Computed values

At the DD-PBE0 on HSE06 geometries level, the germanium–carbon complex (Ge_Si–C_N) in β-Si3N4 (space group #176) (charge 0, spin 1/2, on the N site with 3 Si at a mean 1.73 Å, about Cs symmetry, nucleus: N with 3 Si at 1.73 Å, 2.85 Å from the atom with the most spin, mean of 2 alike) shows a ¹⁴N Fermi contact hyperfine constant of 2.58 MHz, a ¹⁴N dipolar HFCC A_dip (A∥ = A_iso + 2A_dip) of 0.95 MHz, a ¹⁴N nuclear quadrupole coupling constant of -2.28 MHz and a ∫(ρ↑ − ρ↓) dV over the atom's Voronoi cell of 0.014 electrons.

At the HSE level, Co on Ga's site in wurtzite GaN (space group P63mc) (charge 0, spin 2, about Cs symmetry, nucleus: N with 3 Ga at 1.94 to 1.95 Å and 1 Co at 1.96 Å, 1.96 Å from the atom with the most spin, mean of 3 alike) shows a ¹⁴N Fermi contact hyperfine constant of 7.15 MHz, a ¹⁴N dipolar HFCC A_dip (A∥ = A_iso + 2A_dip) of 1.57 MHz, a ¹⁴N nuclear quadrupole coupling constant of -0.40 MHz, a η of 0.89, a ∫(ρ↑ − ρ↓) dV over the atom's Voronoi cell of 0.188 electrons and an atomic s spin population ρ_s (PAW sphere) of 0.011 electrons.

At the PBEsol on HSE06 geometries level, the aluminum self-interstitial (Al_i) in wurtzite AlN (charge +2, spin 1/2, about C3v symmetry, nucleus: N with 4 Al at 1.88 to 1.90 Å, 2.71 Å from the atom with the most spin, mean of 3 alike) (remark: this charge is never the stable one) shows a ¹⁴N Fermi contact hyperfine constant of 29.6 MHz, a ¹⁴N dipolar HFCC A_dip (A∥ = A_iso + 2A_dip) of 3.44 MHz and a ∫(ρ↑ − ρ↓) dV over the atom's Voronoi cell of 0.082 electrons.